We ran band alignment (HSE06, as a correction to r2SCAN+rVV10) on the CdZnSe$_{2}$ (100) surface in P$\bar{4}$m2 and found that its CBM energy above the H⁺/H₂ level at pH 7 (HSE06) is -0.24 eV, its depth of the valence band edge below the water oxidation level at pH 7 with the HSE06 hybrid functional is 0.92 eV and its HSE06 limiting driving force for water splitting at pH 7 on the most stable surface is -0.24 eV.
When the Tl$_{2}$Nb$_{4}$O$_{11}$ (100) surface in C2/c is calculated with band alignment (HSE06, as a correction to r2SCAN+rVV10), the CBM energy above the H⁺/H₂ level at pH 7 (HSE06) is 1.86 eV, the depth of the valence band edge below the water oxidation level at pH 7 with the HSE06 hybrid functional is 0.05 eV and the HSE06 limiting driving force for water splitting at pH 7 on the most stable surface is 0.05 eV.
We ran band alignment (HSE06, as a correction to r2SCAN+rVV10) on the LiAlTe$_{2}$ (010) surface in Pna2$_{1}$ (against: water) and found that its CBM energy above the H⁺/H₂ level at pH 7 (HSE06) is 1.00 eV, its depth of the valence band edge below the water oxidation level at pH 7 with the HSE06 hybrid functional is 0.89 eV and its HSE06 limiting driving force for water splitting at pH 7 on the most stable surface is 0.89 eV.
We ran band alignment (HSE06, as a correction to r2SCAN+rVV10) on the GeSi$_{11}$C$_{12}$ (010) surface in Pm (against: water) and found that its CBM energy above the H⁺/H₂ level at pH 7 (HSE06) is 0.86 eV, its depth of the valence band edge below the water oxidation level at pH 7 with the HSE06 hybrid functional is 0.97 eV and its HSE06 limiting driving force for water splitting at pH 7 on the most stable surface is 0.86 eV.
When the (11-20) surface of InAlSe3 in P61 (against: water) is calculated with band alignment (HSE06, as a correction to r2SCAN+rVV10) (remark: about 0.4 eV more on a face of like energy), the CBM energy above the H⁺/H₂ level at pH 7 (HSE06) is 0.22 eV and the HSE06 limiting driving force for water splitting at pH 7 on the most stable surface is 0.22 eV.
We ran band alignment (HSE06, as a correction to r2SCAN+rVV10) on the SiC (11$\bar{2}$0) surface in R3m and found that its CBM energy above the H⁺/H₂ level at pH 7 (HSE06) is 0.62 eV, its depth of the valence band edge below the water oxidation level at pH 7 with the HSE06 hybrid functional is 1.02 eV and its HSE06 limiting driving force for water splitting at pH 7 on the most stable surface is 0.62 eV.
When the Mg$_{4}$CdTe$_{5}$ (001) surface in I$\bar{4}$m2 (against: water) is calculated with band alignment (HSE06, as a correction to r2SCAN+rVV10), the CBM energy above the H⁺/H₂ level at pH 7 (HSE06) is 1.09 eV, the depth of the valence band edge below the water oxidation level at pH 7 with the HSE06 hybrid functional is 0.69 eV and the HSE06 limiting driving force for water splitting at pH 7 on the most stable surface is 0.69 eV.
When the (001) surface of W7S30 in P1 (against: water) is calculated with band alignment (HSE06, as a correction to r2SCAN+rVV10), the CBM energy above the H⁺/H₂ level at pH 7 (HSE06) is 0.57 eV, the depth of the valence band edge below the water oxidation level at pH 7 with the HSE06 hybrid functional is 0.75 eV and the HSE06 limiting driving force for water splitting at pH 7 on the most stable surface is 0.57 eV.